Crystal & Symmetry & Functional & Formation energy [eV per atom] \\
\hline
Hf2Rh5Ir & Pbam & r²SCAN & -0.8 \\
LaIrGe$_{2}$ & Immm & r²SCAN & -0.9 \\
Ba2GaAl7 & P-4m2 & r²SCAN & -0.3 \\
Zr$_{8}$Bi & I4/mmm & r²SCAN & -0.1 \\
ZrPd2Au & I4/mmm & r²SCAN & -0.8 \\
MgAg$_{3}$Zn$_{4}$ & Immm & r²SCAN & -0.1 \\
C$_{12}$H$_{17}$IO$_{3}$ & P2$_{1}$ & r²SCAN+rVV10 & -0.3 \\
Ba$_{4}$WN$_{4}$I$_{2}$ & P2$_{1}$ & r²SCAN+rVV10 & -1.5 \\